1. melt-quenched amorphous InGaZnO₄ (quench rate 270 K/ps), H atom (neighbours Ga at 1.64 Å (which has 3 O), In at 2.22 Å (4 O), In at 2.38 Å (5 O); nearest O at 2.60 and 2.63 Å) at an O vacancy holding two H (charge 0; as two H on metals; the missing O was bonded to 2 In, 1 Ga and 1 Zn; nearest metals Ga at 1.8 Å, In at 2.2 Å, In at 2.3 Å, Zn at 2.3 Å and In at 3.6 Å): LAK on r2SCAN geometries (remark: such values missed their lab check, which had only other elements; a learned potential made the glass) ²H quadrupole coupling C_Q (eQV_zz/h) 0.058 MHz, EFG asymmetry parameter η 0.23